Simulation summary

According to ωB97X-D3(BJ), the gas-phase abstraction Ta((CH3)3CN)(N(CH3)2)3 + CH3 → Ta((CH3)3CN)(CH3NCH2)(N(CH3)2)2 + CH4 has a Hirshfeld charge on the Ta in the first product of 0.68 e, a C-H distance (new bond in the second product) of 1.10 Å, a C-H Mayer bond order (new bond in the second product) of 1.00 and a Hirshfeld charge on the C in the second product of -0.17 e.